Computed values

According to PBEsol on HSE06 geometries, a Si vacancy (charge -1; spin moment 1 μB; 1.4 Å into the 4H-SiC from the interface at the C face (000-1) of 4H-SiC; nearest its centre are C at 0.5 Å, C at 1.7 Å and C at 1.7 Å) in a stack of SiO<sub>2</sub> on polar 4H-SiC surfaces (remark: atoms' shifts narrowly missed their lab check; one small model of the interface; atoms move off their sites) has a defect-induced C 1s core-level binding-energy shift without final-state effects, for an individual atom 0.5 Å from the defect centre of 0.42 eV, a mean initial-state C 1s core-electron binding energy shift (ΔCEBE) induced by the defect on 3 atoms lying 1.7 Å from its centre of 0.30 eV, a defect-induced O 1s core-level binding-energy shift without final-state effects, for an individual atom 2.9 Å from the defect centre of -1.75 eV, a defect-induced Si 2p BE shift without final-state effects (mean of 3 atoms 2.9 Å from the defect center, lower signed value of the 2 site types there) of -0.38 eV, an initial-state ΔBE(Si 2p) due to the defect (single atom, higher ΔBE of 2 site types 2.9 Å from defect center) of -0.05 eV and a defect-induced Si 2p BE shift without final-state effects (mean of 2 atoms 3.0 Å from the defect center, lower signed value of the 2 site types there) of -0.45 eV.